Compound, Case, Theory, Remark, Result
α-cristobalite SiO2(101) with 4.9 single silanols per nm², "reaction O-SiMe2(NMe2)* + O3 → O-SiMe(NMe2)(CH2-OOOH)* (oxidant's insertion; following O-H* + SiMe2(NMe2)2 → O-SiMe2(NMe2)* + HNMe2; the grafted Si is bonded to one O of the surface), 1.63 nm² cell", r2SCAN+rVV10, not checked against measurements; an electron probably moves on adsorption; one determinant describes ozone poorly; the surface has already gained unpaired spins, activation energy from the adsorbed state 0.97 eV
otherwise H-covered Si(001)-2×1, "reaction SiH2CH3* + H* → SiH2* + CH4(g) (elimination from an adsorbed fragment; the group's CH3 leaves with the other site's H) at the two atoms of one dimer (Si-SiH2CH3 and Si-H), 2.36 nm² cell", RPBE//r2SCAN+rVV10, "not checked against measurements; may be too high, as the path was followed without spin", activation energy 2.79 eV